Simulation summary

Within LDA (VWN), lutetium tantalate (space group I41/amd) is found to have a calculated E_gap of 4.2 eV.
krypton (space group Fm-3m) ((111)-plane biaxial strain: +3%, cell clamped out of plane) was studied in PBEsol+D3(BJ)+SOC, where its calculated E_gap equals 7.0 eV. When unstrained Kr (solid) is measured, the band gap is 11.6 eV (ionization to conduction band bottom).
Within HSE06, Al4InN2P3 (space group I-4m2) (at the lattice parameters of GaAl4N2P3) (remark: doubtful) is found to have a calculated E_gap of 0.3 eV.
Within HSE06, Cu6Ni (space group C2/m) (under uniaxial strain of +0.75% in the [010] direction) is found to have a calculated E_gap of 0.0 eV.
Ni4Pt3 (space group Immm) (non-spin-polarized) was studied in r2SCAN, where its calculated E_gap equals 0.0 eV.
TaNb3Pt8 (space group Immm) was studied in PBEsol, where its calculated E_gap equals 0.0 eV.
Within HSE06, AlCa2NaSe4 (space group I-42m) is found to have a calculated E_gap of 3.5 eV.
Within B1WC, SnGe4Si7 (space group P3m1) (+1.5% (0001) biaxial strain) is found to have a calculated E_gap of 0.7 eV.
SeO2 (space group P42/mbc) (-2.4% uniaxial strain along [100]) was studied in PBE0, where its calculated E_gap equals 5.7 eV.
Within PBEsol, HfAl2BaO6 (space group R32) is found to have a calculated E_gap of 3.2 eV.
lithium potassium molybdate (space group I-4) was studied in LDA+U, where its calculated E_gap equals 4.6 eV.
RuIr5Ta2C4 (space group I4/mmm) was studied in HISS, where its calculated E_gap equals 0.0 eV.
cubic cesium lead tribromide (under uniaxial strain of -4.5% in the [001] direction) was studied in GW (G0W0 from LDA), where its calculated E_gap equals 2.1 eV.
Within PBEsol, GaAl4P4Bi (space group R3m) is found to have a calculated E_gap of 0.0 eV.
Al3Pt2 (space group P-3m1) (under uniaxial strain of +1% in the [11-20] direction) was studied in HSE12s, where its calculated E_gap equals 0.0 eV.
Within r2SCAN0, ZnSn2O3 (space group P21/m) is found to have a calculated E_gap of 2.1 eV.